Simulation summary

* Al3B2P2As3 in #160, Si atom occupying a P lattice site (Si_P) (next to 1 B), 1 in 6: SevenNet-l3i5 (machine-learned potential) substitution energy 1.79 eV